DFT results

formula, space group, system, theory, shortest S-Cu distance [Å], displacement of S off the lattice site [Å]
Cu, Fm-3m, "Mn-S pair (Mn on Cu's site and S on Cu's site), 108-site supercell, 4.43 Å apart, on lattice sites 4.37 Å apart, sharing 2 host neighbours", DFT-r2SCAN, 2.53, 0.04